formula	system	theory	remark	transition level above valence band of amorphous In3GaZn2O8 (0/-2) [eV]
zinc substituting for hafnium near the interface of amorphous HfO2 on amorphous In3GaZn2O8	d = 5.4 Å from interface 1 into a-HfO2, local coordination 6 × O	DFT-r2SCAN	one site in one model; involves a charge at which the stack's own anions bond to each other; the same calculation in HSE06 missed its lab check	0.37